The Rh_Al⁰ defect in Hf₃RhCoCuAl₃ in P6̄, No. 174 (relative to the pure elements, supercell of 27 atoms) was studied in HSE (remark: doubtful: it includes the strain energy of another functional's geometry), where its E_form equals -0.03 eV. Within HSE06+D3(BJ), the Te_Se⁰ defect (site 2 of 3) in In₂Ga₂Se₃Te in Cm, No. 8 (relative to the pure elements, supercell of 48 atoms) (remark: doubtful: it includes the strain energy of another functional's geometry) is found to have an E_form of 0.57 eV. Within vdW-DF-C09, the v_C⁰ defect in Zr₂CS MAX phase (relative to the pure elements, supercell of 32 atoms) (remark: doubtful: it includes the strain energy of another functional's geometry) is found to have an E_form of 3.37 eV. The v_Sb⁰ defect (site 1 of 6) in In₅Ga₂AsSb₆ in P1, No. 1 (relative to the pure elements, supercell of 28 atoms) was studied in MACE-MPA-0+D3(BJ) (machine-learned potential), where its E_form equals 1.70 eV. Within DFT-LDA, the Mn_Ge⁰ defect in Mn₆BGe₂ in P31m, No. 157 (relative to the pure elements, supercell of 27 atoms) (remark: doubtful: it includes the strain energy of another functional's geometry) is found to have an E_form of 2.75 eV. The Ir_Ni⁰ defect in CaIrNi in C2/m, No. 12 (relative to the pure elements, supercell of 36 atoms) was studied in r²SCAN, where its E_form equals -0.54 eV. The Ta_W⁰ defect in Zr₂TaWC₄ in P2/m, No. 10 (relative to the pure elements, supercell of 32 atoms) was studied in r2SCAN+SOC (remark: doubtful: it includes the strain energy of another functional's geometry), where its E_form equals -1.74 eV. The Scᵢ⁰ defect in Sc₂ZrGaN in P4/mmm, No. 123 (relative to the pure elements, supercell of 40 atoms) was studied in GGA-PBEsol, where its E_form equals 4.44 eV. Within r2SCAN+SOC, the Cᵢ⁰ defect in YbRhIn₅ in P4/mmm, No. 123 (relative to the pure elements, supercell of 28 atoms) (remark: doubtful: it includes the strain energy of another functional's geometry) is found to have an E_form of 2.02 eV. The v_Te⁰ defect in Sr₄SbTe₃ in Pm3̄m, No. 221 (relative to the pure elements, supercell of 32 atoms) was studied in HSE (remark: doubtful: it includes the strain energy of another functional's geometry), where its E_form equals 1.41 eV. The Cs_K⁰ defect in CsKZnSn in Amm2, No. 38 (relative to the pure elements, supercell of 32 atoms) was studied in GGA-PBEsol, where its E_form equals -0.13 eV. Within r2SCAN+D3(BJ), the v_O⁰ defect (next to 1 Cd, 2 Sn and 1 Zn) in Cd₂Sn₃ZnO₆ in Cm, No. 8 (relative to the pure elements, supercell of 24 atoms) is found to have an E_form of 3.60 eV. A neutral Sc-on-Rh antisite in Sc3RhGa2 in P4/mmm (24-atom cell, from the pure elements) was studied in PET-OMat-S (machine-learned potential) (remark: doubtful: it relaxed to a cell whose proportions differ from the given one's by over 8%), where its E_form equals 2.84 eV. The v_Ba⁰ defect in BaPd₃Ga₂ in P6/mmm, No. 191 (relative to the pure elements, supercell of 36 atoms) was studied in HSE (remark: doubtful: it includes the strain energy of another functional's geometry), where its E_form equals 1.94 eV. The Sb_Cd⁰ defect in CsKCd₂Sb₂ in P3̄m1, No. 164 (relative to the pure elements, supercell of 24 atoms) was studied in r²SCAN, where its E_form equals 1.06 eV. Within HSE, the v_Nb⁰ defect (site 2 of 6) in Nb₃Te₅ in P1, No. 1 (32-atom host supercell, Te-rich regime) (remark: doubtful: it includes the strain energy of another functional's geometry) is found to have an E_form of -1.60 eV. Within rVV10, a neutral B interstitial in Sr3Au9Ag2 in C2/m (28-atom cell, from the pure elements) (remark: doubtful: it includes the strain energy of another functional's geometry) is found to have an E_form of 2.37 eV. A neutral Cu interstitial in Pb4Sn2Se3Te3 in P1 (24-atom cell, from the pure elements) was studied in GGA-PBEsol, where its E_form equals 0.91 eV. Within r²SCAN, a neutral Ni-on-Pd antisite (next to 4 Fe, 3 Ni, 3 Pd and 2 Pt) in Fe3PtPd3Ni5 in Pm (24-atom cell, from the pure elements) is found to have an E_form of 0.05 eV. The Va_Co⁰ defect (site 3 of 3) in V₂Co₃NiSi₆ in R3m, No. 160 (relative to the pure elements, supercell of 36 atoms) was studied in PET-OMat-S (machine-learned potential), where its E_form equals 2.41 eV. Within r2SCAN+SOC, the v_Si⁰ defect (site 9 of 15) in ordered Sn₀.₀₆₂₅Si₀.₉₃₇₅ in P3m1, No. 156 (64-atom host supercell, Si-rich regime) (remark: doubtful: it includes the strain energy of another functional's geometry) is found to have an E_form of 3.42 eV. A neutral P vacancy (site 1 of 6) in In3Al5P6Sb2 in Cm (48-atom cell, from the pure elements) was studied in PET-OMAD-S (machine-learned potential), where its E_form equals 3.76 eV. Within HSE, the Oᵢ⁰ defect in Hf₆GeAs₂ in P31m, No. 157 (relative to the pure elements, supercell of 27 atoms) (remark: doubtful: it includes the strain energy of another functional's geometry) is found to have an E_form of -3.51 eV. Within r²SCAN, the v_Rh⁰ defect (site 2 of 2) in Rh₂PtAl in I4̄m2, No. 119 (relative to the pure elements, supercell of 32 atoms) is found to have an E_form of 0.67 eV. A neutral In vacancy (site 4 of 5) in In5Ga2P5As2 in Imm2 (28-atom cell, from the pure elements) was studied in LAK (remark: doubtful: it includes the strain energy of another functional's geometry), where its E_form equals 4.92 eV. The N_C⁰ defect (site 2 of 2) in Ta₄WC₂N₃ in Cm, No. 8 (relative to the pure elements, supercell of 30 atoms) was studied in HSE (remark: doubtful: it includes the strain energy of another functional's geometry), where its E_form equals -1.89 eV. Within r²SCAN, the Te_Se⁰ defect in SnGeSeTe in R3m, No. 160 (relative to the pure elements, supercell of 28 atoms) is found to have an E_form of 0.37 eV. The v_P⁰ defect (site 2 of 2) in In₂Ga₂P₃As in Amm2, No. 38 (relative to the pure elements, supercell of 32 atoms) was studied in GGA-PBEsol, where its E_form equals 2.37 eV. Within MACE-MPA-0 (machine-learned potential), the v_Se⁰ defect (site 3 of 3) in ordered GeS₀.₅Se₀.₅ in P3m1, No. 156 (relative to the pure elements, supercell of 48 atoms) is found to have an E_form of 1.39 eV. The Mo_Te⁰ defect (site 2 of 4) in W₂TiMoTe₈ in P6̄m2, No. 187 (relative to the pure elements, supercell of 36 atoms) was studied in r2SCAN+rVV10, where its E_form equals 3.83 eV. A neutral Ca interstitial in CaIn2SnO6 in R3 (30-atom cell, from the pure elements) was studied in r²SCAN, where its E_form equals 0.52 eV. Within DFT-LDA, the v_Te⁰ defect (site 2 of 3) in InTe in C2/m, No. 12 (36-atom host supercell, In-rich regime) (remark: doubtful: it includes the strain energy of another functional's geometry) is found to have an E_form of 1.52 eV.